Compound & Space group & Theory & μ$_{spin}$(Fe) [Bohr magnetons] \\
\hline
Fe2Ge3 & P-4c2 & vdW-DF2 & 1.17 \\